DFT results

KNa2NiO2 in I4/mmm, #139 by r2SCAN -> principal component of the electric field gradient at the oxygen site -4.28 ×10²¹ V/m², quadrupole asymmetry parameter for oxygen 0.01, O NQCC (absolute value) 2.65 MHz, position of the highest-frequency peak in the oxygen NQR spectrum 0.795 MHz
CuAuSi2 in P2/m, #10 by r2SCAN -> principal component of the electric field gradient at the copper site 5.93 ×10²¹ V/m², quadrupole asymmetry parameter for copper 0.43, Cu NQCC (absolute value) 31.5 MHz, position of the highest-frequency peak in the copper NQR spectrum 16.2 MHz, principal component of the electric field gradient at the silicon site 2.64 ×10²¹ V/m², quadrupole asymmetry parameter for silicon 0.72
Ca2InN2 in C2/m, #12 by r2SCAN -> principal component of the electric field gradient at the indium site -19.9 ×10²¹ V/m², quadrupole asymmetry parameter for indium 0.67, In NQCC (absolute value) 372 MHz, position of the highest-frequency peak in the indium NQR spectrum 59.7 MHz
Mg3InGa2 in P4/mmm, #123 by r2SCAN -> principal component of the electric field gradient at the indium site -2.08 ×10²¹ V/m², quadrupole asymmetry parameter for indium 0.00, In NQCC (absolute value) 38.8 MHz, position of the highest-frequency peak in the indium NQR spectrum 6.47 MHz, principal component of the electric field gradient at the gallium site -3.23 ×10²¹ V/m², quadrupole asymmetry parameter for gallium 0.00
Pd6InSb in P4/mmm, #123 by r2SCAN -> principal component of the electric field gradient at the indium site 1.05 ×10²¹ V/m², quadrupole asymmetry parameter for indium 0.00, In NQCC (absolute value) 19.7 MHz, position of the highest-frequency peak in the indium NQR spectrum 3.28 MHz, principal component of the electric field gradient at the antimony site -0.20 ×10²¹ V/m², quadrupole asymmetry parameter for antimony 0.00
YSbOSe2 in P4/nmm, #129 by r2SCAN+rVV10 -> principal component of the electric field gradient at the oxygen site 0.55 ×10²¹ V/m², quadrupole asymmetry parameter for oxygen 0.00, O NQCC (absolute value) 0.341 MHz, position of the highest-frequency peak in the oxygen NQR spectrum 0.102 MHz
PaHTeSe in R3m, #160 by r2SCAN+rVV10 -> principal component of the electric field gradient at the tellurium site -0.38 ×10²¹ V/m², quadrupole asymmetry parameter for tellurium 0.00, principal component of the electric field gradient at the selenium site 2.49 ×10²¹ V/m², quadrupole asymmetry parameter for selenium 0.00
La2Rh2Sn3 in C2/m by r2SCAN -> principal component of the electric field gradient at the lanthanum site -10.2 ×10²¹ V/m², quadrupole asymmetry parameter for lanthanum 0.97, La NQCC (absolute value) 50.8 MHz, position of the highest-frequency peak in the lanthanum NQR spectrum 9.78 MHz, principal component of the electric field gradient at the rhodium site -4.28 ×10²¹ V/m², quadrupole asymmetry parameter for rhodium 0.66
V5RuGa2 in P-4m2, #115 by r2SCAN -> principal component of the electric field gradient at the ruthenium site 10.3 ×10²¹ V/m², quadrupole asymmetry parameter for ruthenium 0.00, Ru NQCC (absolute value) 114 MHz, position of the highest-frequency peak in the ruthenium NQR spectrum 34.2 MHz, principal component of the electric field gradient at the gallium site -1.58 ×10²¹ V/m², quadrupole asymmetry parameter for gallium 0.17
beta-sodium lithium sulfate by r2SCAN -> principal component of the electric field gradient at the sodium site 0.68 ×10²¹ V/m², quadrupole asymmetry parameter for sodium 0.83, Na NQCC (absolute value) 1.71 MHz, position of the highest-frequency peak in the sodium NQR spectrum 0.946 MHz, principal component of the electric field gradient at the lithium site 0.117 ×10²¹ V/m², quadrupole asymmetry parameter for lithium 0.91
PdPtAgZn in P4mm, #99 by r2SCAN -> principal component of the electric field gradient at the palladium site 3.26 ×10²¹ V/m², quadrupole asymmetry parameter for palladium 0.00, Pd NQCC (absolute value) 52.0 MHz, position of the highest-frequency peak in the palladium NQR spectrum 15.6 MHz, principal component of the electric field gradient at the silver site -1.96 ×10²¹ V/m², quadrupole asymmetry parameter for silver 0.00
arsenopyrite-type FeAsSe by r2SCAN -> principal component of the electric field gradient at the selenium site -11.4 ×10²¹ V/m², quadrupole asymmetry parameter for selenium 0.29